Calculated properties

r2SCAN meta-GGA predicts that Na substituting for Al in MgAl2O4 (space group Cmcm) (8.33% Na) has a cell spin magnetic moment of 2 Bohr magnetons and a maximum local spin moment of 0.523 Bohr magnetons.